Calculated properties

We ran r2SCAN meta-GGA on B2 RhAl (Pm-3m) (-2% biaxial strain in the (111) plane) and found that its DOS within ~0.2 eV of EF is 0.244 states/eV per atom, its ⟨vF⟩ is 6.119 10⁵ m/s, its E(ε) − E(0) is 14.38 meV/atom and its average in-plane stress (σxx + σyy)/2 (tensile > 0) is -8.884 GPa.

When B4N3As (P3m1, No. 156) is calculated with SCAN, the DOS within ~0.2 eV of EF is 0.164 states/eV per atom.

We ran OFR2 on Y2Sc2CAs2 (I4/mmm, No. 139) and found that its DOS within ~0.2 eV of EF is 0.854 states/eV per atom.

We ran HISS on PdZnSb2 (P-3m1, No. 164) and found that its DOS within ~0.2 eV of EF is 0.317 states/eV per atom and its ⟨vF⟩ is 6.963 10⁵ m/s.

We ran HSE06 hybrid DFT on TiAg5 (P4/mmm) (remark: doubtful: a missing or small moment may come from starting with too little spin, or none) and found that its DOS within ~0.2 eV of EF is 0.503 states/eV per atom.

We ran DFT (PBEsol) on B2 NiMn (Pm-3m, No. 221) (+1.6% axial strain along [110] at fixed cross-section) and found that its DOS within ~0.2 eV of EF is 0.782 states/eV per atom, its ⟨vF⟩ is 3.246 10⁵ m/s, its spin polarisation near the Fermi level is -64.98 %, its largest on-site spin moment is 3.448 μ_B, its E(ε) − E(0) is 2.603 meV/atom and its uniaxial stress (tension positive) is 4.383 GPa.

When rhombohedral LaCuO3 (uniaxial [0001] strain of +2.4%) is calculated with DFT (PBEsol), the DOS within ~0.2 eV of EF is 0.276 states/eV per atom, the E(ε) − E(0) is 3.841 meV/atom and the uniaxial stress (tension positive) is 4.498 GPa.

When La2Cu3Ge (Pmm2, No. 25) is calculated with HSE06 hybrid DFT, the DOS within ~0.2 eV of EF is 0.465 states/eV per atom.

We ran HSE06 hybrid DFT on V3Al4 (Immm) and found that its DOS within ~0.2 eV of EF is 0.401 states/eV per atom.

We ran BLYP on Sc2HfIr2 (P-3m1) and found that its DOS within ~0.2 eV of EF is 0.618 states/eV per atom.

When ZrGaTl2 (I4/mmm) is calculated with optB88-vdW, the DOS within ~0.2 eV of EF is 0.366 states/eV per atom and the ⟨vF⟩ is 6.554 10⁵ m/s.

We ran DFT (PBEsol) on L12 Pt3In and found that its DOS within ~0.2 eV of EF is 0.756 states/eV per atom and its ⟨vF⟩ is 3.936 10⁵ m/s.

When SrCuO2 (Cmcm, No. 63) ([010]–[001] shear strain: +3.6%) is calculated with HSE12s, the DOS within ~0.2 eV of EF is 0.131 states/eV per atom, the E(ε) − E(0) is 4.756 meV/atom and the τ_shear is 2.994 GPa.

We ran r2SCAN meta-GGA on BiGaSeTe2 (R-3m, No. 166) and found that its DOS within ~0.2 eV of EF is 0.043 states/eV per atom.

When La2PdIrGa4 (Amm2, No. 38) is calculated with HSE06 hybrid DFT, the DOS within ~0.2 eV of EF is 0.457 states/eV per atom, the G_VRH is 31.85 GPa, the polycrystalline Young's modulus (Hill) is 85.10 GPa, the Poisson's ratio from the Hill-averaged bulk and shear moduli is 0.336, the vL (polycrystal) is 3.865 km s⁻¹ and the vt (polycrystal) is 1.922 km s⁻¹.

When MoPdGe (P-62m, No. 189) is calculated with HSE06 hybrid DFT, the DOS within ~0.2 eV of EF is 0.503 states/eV per atom.

We ran r2SCAN meta-GGA on FeAg2Cu (P4/mmm, No. 123) and found that its DOS within ~0.2 eV of EF is 0.535 states/eV per atom, its ⟨vF⟩ is 5.933 10⁵ m/s, its spin polarisation near the Fermi level is -49.55 % and its largest on-site spin moment is 3.203 μ_B.

We ran AM05 on cubic Laves phase TiCr2 and found that its DOS within ~0.2 eV of EF is 0.543 states/eV per atom.

When AgGeSeS2 (C2/m, No. 12) (ε_biax = +1.5% in the (001) plane) is calculated with r2SCAN+D3(BJ), the DOS within ~0.2 eV of EF is 0.607 states/eV per atom, the E(ε) − E(0) is 1.662 meV/atom and the average in-plane stress (σxx + σyy)/2 (tensile > 0) is 0.765 GPa.

When Ag3Sb (Pmmn, No. 59) (+2.25% equibiaxial strain in (010), other strain components zero) is calculated with HSE06 hybrid DFT, the DOS within ~0.2 eV of EF is 0.146 states/eV per atom, the E(ε) − E(0) is 9.792 meV/atom and the average in-plane stress (σxx + σyy)/2 (tensile > 0) is 3.283 GPa.

When Pb2MgSn2S5 (R-3m, No. 166) is calculated with DFT (PBEsol), the DOS within ~0.2 eV of EF is 0.027 states/eV per atom, the G_VRH is 31.47 GPa, the polycrystalline Young's modulus (Hill) is 80.91 GPa, the elastic stiffness constant C11 is 98.40 GPa, the elastic stiffness constant C12 is 39.23 GPa and the elastic stiffness constant C13 is 49.35 GPa.

When TaNi (Cmcm, No. 63) is calculated with r2SCAN+rVV10, the DOS within ~0.2 eV of EF is 0.825 states/eV per atom and the ⟨vF⟩ is 2.578 10⁵ m/s.

When Ti3Mo2Rh (P4/mmm, No. 123) is calculated with SG4, the DOS within ~0.2 eV of EF is 0.974 states/eV per atom.

We ran rev-vdW-DF2 on NbTi2Mo5 (I4/mmm, No. 139) and found that its DOS within ~0.2 eV of EF is 1.011 states/eV per atom.